Computed values

compound & functional & remark & result \\
\hline
a single Mo adatom on Ti(0001) under 1.5% of biaxial compression & r²SCAN+rVV10 & not checked against measurements; functionals disagree on its spin & minimum activation energy for surface diffusion by hopping 0.033 eV \\
a single Fe adatom on bare α-quartz SiO2(0001), closed by siloxane bridges & DFT-PBEsol & the same calculation in r2SCAN+rVV10 missed its lab check on barriers & minimum activation energy for surface diffusion by hopping 0.111 eV; E$_a$ for hopping along the second-fastest diffusion direction 0.117 eV \\
single germanium atom on the (211) face of tungsten & r²SCAN+rVV10 & this method missed its lab check on barriers; the program warned about an electronic state; the slab's magnetism may be an artefact & minimum activation energy for surface diffusion by hopping 0.514 eV; E$_a$ for hopping along the second-fastest diffusion direction 1.603 eV \\
single magnesium atom on the (110) face of copper & RPBE & the same calculation in r2SCAN+rVV10 missed its lab check on barriers & minimum activation energy for surface diffusion by hopping 0.126 eV; E$_a$ for hopping along the second-fastest diffusion direction 0.724 eV; energy barrier for the exchange mechanism with a surface atom 0.205 eV \\
a single Ir adatom on monolayer 1T-SnS2 & HSE06//r²SCAN+rVV10 & the same calculation in r2SCAN+rVV10 missed its lab check on barriers & minimum activation energy for surface diffusion by hopping 2.347 eV \\
a single N adatom on Rh(100) & DFT-PBEsol & the same calculation in r2SCAN+rVV10 missed its lab check on barriers & minimum activation energy for surface diffusion by hopping 0.696 eV \\